First-principles data

Zr₄CoZn₃ (P4/mmm, no. 123) was studied in r2SCAN, where its avg. Bader charge (Zr) equals 1.15 e, its avg. Bader charge (Co) equals -1.29 e and its avg. Bader charge (Zn) equals -1.10 e.